DFT results

According to r2SCAN-D4//ωB97X-D3(BJ), a reaction intermediate of IrCl3 + Al(CH3)3 → Ir(CH3)Cl2 + Al(CH3)2Cl (ligand exchange, gas phase) (triplet, with both the old and the new bonds, off the path) (remark: not checked against measurements; strong spin-orbit coupling is left out) has an enthalpy at 298 K relative to the separated reactants of -177.4 kJ/mol.
According to ωB97M-V//ωB97X-D3(BJ), the encounter complex of W(CO)5 and HCl en route to the oxidative-addition product WHCl(CO)5 in the gas phase (total electron spin 0) (remark: not checked against measurements) has an enthalpy at 298 K relative to the separated reactants of -61.7 kJ/mol.
According to ωB97M-V//ωB97X-D3(BJ), an intermediate of the gas-phase ligand exchange Nb((CH3)3CN)(N(CH3)2)3 + BH3 → NbH((CH3)3CN)(N(CH3)2)2 + BH2N(CH3)2 (singlet state, old and new bonds both present) (remark: not checked against measurements) has an enthalpy at 298 K relative to the separated reactants of -193.4 kJ/mol.
According to r2SCAN-D4//ωB97X-D3(BJ), the product complex of the gas-phase silylation Cu(acac)2 + Si2H6 → Cu(SiH3)(acac) + SiH3OC(CH3)(CHC(CH3)(O)) (doublet; acac: acetylacetonate) (remark: not checked against measurements) has an enthalpy at 298 K relative to the separated reactants of 25.1 kJ/mol.
According to r2SCAN-D4//ωB97X-D3(BJ), the product complex of the gas-phase ligand exchange Cu(acac)2 + AlCl3 → Cu(acac)Cl + Al(acac)Cl2 (doublet; acac: acetylacetonate) (remark: not checked against measurements) has an enthalpy at 298 K relative to the separated reactants of -172.8 kJ/mol.
According to r2SCAN-D4//ωB97X-D3(BJ) (ωB97X-V for some structures), an intermediate of the gas-phase oxidative addition MoCp(CO)(NO) + H2 → MoH2Cp(CO)(NO) (singlet state, old and new bonds both present) (remark: not checked against measurements) has an enthalpy at 298 K relative to the separated reactants of -117.2 kJ/mol.
At the ωB97M-V//ωB97X-D3(BJ) level, the product complex of the gas-phase reaction Si(CH3)2(N(CH3)2)2 + Si(O)(OSiH3)3 → Si(CH3)2(N(CH3)2)(N(CH2)(CH3)) + Si(OH)(OSiH3)3 (doublet; second reactant: a molecular model of a non-bridging oxygen, which is an Si-O radical; surface modeled: silica) (remark: not checked against measurements) shows an enthalpy at 298 K relative to the separated reactants of -171.9 kJ/mol.
At the ωB97M-V//ωB97X-D3(BJ) level, the reactant complex of the gas-phase abstraction Ru(CH3)Cp(CO)2 + OH → Ru(CH2)Cp(CO)2 + H2O (spin doublet) (remark: not checked against measurements) shows an enthalpy at 298 K relative to the separated reactants of -11.9 kJ/mol.
At the PBE0-D3(BJ)//ωB97X-D3(BJ) level, the reactant complex of the gas-phase ligand exchange Pt(CH3)2(cod) + AlCl3 → Pt(CH3)(cod)Cl + Al(CH3)Cl2 (singlet; cod: 1,5-cyclooctadiene) (remark: not checked against measurements) shows an enthalpy at 298 K relative to the separated reactants of -103.1 kJ/mol.
At the PBE0-D3(BJ)//ωB97X-D3(BJ) level, the reactant complex (RC) of the silylation MoBr4(g) + SiH4(g) → Mo(SiH3)Br3(g) + HBr(g) (in the S = 1 spin state) (remark: not checked against measurements) shows an enthalpy at 298 K relative to the separated reactants of -9.7 kJ/mol.
According to PBE0-D3(BJ)//ωB97X-D3(BJ), the product complex of the gas-phase ligand exchange ScBr3 + AlI3 → ScBr2I + AlBrI2 (singlet) (remark: not checked against measurements) has an enthalpy at 298 K relative to the separated reactants of -151.9 kJ/mol.
At the PBE0-D3(BJ)//ωB97X-D3(BJ) level, the product complex of the gas-phase ligand exchange PtCl2(CO)2 + AlH(CH3)2 → PtHCl(CO)2 + Al(CH3)2Cl (singlet) (remark: not checked against measurements) shows an enthalpy at 298 K relative to the separated reactants of -218.5 kJ/mol.
According to r2SCAN-D4//ωB97X-D3(BJ), the reactant complex of the gas-phase reaction Si(CH3)3(N(CH3)2) + C6H5OH → Si(CH3)3(OC6H5) + HN(CH3)2 (singlet; second reactant: a molecular model of a phenolic hydroxyl; surface modeled: an oxidised carbon mask, or a resist) (remark: not checked against measurements) has an enthalpy at 298 K relative to the separated reactants of -41.7 kJ/mol.